* amorphous indium gallium zinc oxide with an atomic ratio of In:Ga:Zn = 1:1:2, In atom (bonded to 6 O; 2.65 Å from the defect) at interstitial H (charge +1; as a hydroxyl; nearest metals Zn at 2.4 Å, In at 2.6 Å, In at 2.7 Å, Zn at 2.9 Å and Zn at 3.0 Å): HSE06 on r²SCAN geometries (remark: such values missed their lab check, which had only other elements; a learned potential made the glass) QCC C_Q for In-115 221 MHz
* tantalum–mercury neutral-atom pair in isolation, lowest electronic state found, relative to the separate atoms: scalar-relativistic MP2 (remark: not checked against measurements) interaction energy ΔE_int at 0.9 Å 520.7 eV, interaction energy ΔE_int at 1 Å 319.3 eV, interaction energy ΔE_int at 1.1 Å 200.5 eV
* HF2⁻-induced rupture of the Ge–Ge bond in the model germanium cluster Ge(GeH3)3-GeH3 in water with NH4⁺ present, 3 further explicit waters, etchant at 1 mol/L, its parts already together, direct path with no adduct: r²SCAN-D4/SMD//B3LYP-D4 (remark: this method missed its lab check; the change with temperature is unreliable; ωB97M-V's barriers for Ge and SiGe are far above those from measured etch rates) base-10 logarithm of the per-bond Eyring rate in s⁻¹ at 80 °C and a pre-associated etchant concentration of 1 mol L⁻¹ -13.4
* amorphous indium gallium zinc oxide with an atomic ratio of In:Ga:Zn = 3:1:2, O atom (neighbours Ga at 1.87 Å (which has 4 O), Zn at 1.99 Å (4 O), Zn at 2.14 Å (4 O), Ga at 2.14 Å (5 O)), defect-free, quenched sample 5, 1 eV broadening, energy scale calibrated to ZnO's measured peak: r²SCAN with half a core hole (remark: not checked against measurements; a learned potential made the glass) absolute height of the 1st of 4 peaks in the oxygen K-edge absorption spectrum 1.41 Mb, O K-edge XANES peak height (absolute cross section, 2nd of 4 peaks) 1.53 Mb, σ_peak (O K-edge XAS, peak 3 of 4) 0.44 Mb, σ_peak (O K-edge, peak 4 of 4) 0.45 Mb